With DFT-r2SCAN, we obtain for the Sr2SnO4 (100) surface in P42/ncm (terminated by half a plane of O over O) a height of occupied surface states above the valence-band maximum (VBM) of 0.31 eV, an E_CBM − ESS (lowest unoccupied surface state) of 0.45 eV and a mean of the two principal surface stresses (tension positive) of 0.9 N/m.
Calculations on the zircon ThGeO4 (100) surface (terminated by O over ThGeO2) with DFT-r2SCAN yield a height of occupied surface states above the valence-band maximum (VBM) of 0.30 eV and a mean of the two principal surface stresses (tension positive) of 1.4 N/m.
Calculations on the aragonite-type BaCO3 (101) surface (terminated by 2 O over BaC) with DFT-r2SCAN yield a height of occupied surface states above the valence-band maximum (VBM) of 0.21 eV and a mean of the two principal surface stresses (tension positive) of 0.3 N/m.
With DFT-r2SCAN, we obtain for the double perovskite Ca2MgWO6 (10-1) surface (terminated by O over O) a height of occupied surface states above the valence-band maximum (VBM) of 0.58 eV and a mean of the two principal surface stresses (tension positive) of 0.1 N/m.
With r2SCAN+rVV10, we obtain for the Ba2SmInSe5 (010) surface in Cmc21 (terminated by Se over InSe) (remark: 4f levels left out) a height of occupied surface states above the valence-band maximum (VBM) of 0.59 eV and a mean of the two principal surface stresses (tension positive) of 0.4 N/m.
Calculations on the (100) surface of alpha'-Sr2SiO4 in Pnma (ending in half a plane of Sr2O2 over Sr, O, 2 O, Si, Si, 2 O, O, Sr and Sr2O2) with DFT-r2SCAN yield a height of occupied surface states above the valence-band maximum (VBM) of 0.14 eV, an E_CBM − ESS (lowest unoccupied surface state) of 1.77 eV and a mean of the two principal surface stresses (tension positive) of 0.6 N/m.
Calculations on the C6H12N2O6P2Zn2 (001) surface in P21/c (terminated by Zn over O) with r2SCAN+rVV10 yield a height of occupied surface states above the valence-band maximum (VBM) of 1.58 eV, an E_CBM − ESS (lowest unoccupied surface state) of 0.91 eV and a mean of the two principal surface stresses (tension positive) of -0.7 N/m.
Calculations on the SrCuScTe2S (011) surface in Cmcm (terminated by Cu over Te) with DFT-r2SCAN yield a height of occupied surface states above the valence-band maximum (VBM) of 0.31 eV and a mean of the two principal surface stresses (tension positive) of 0.8 N/m.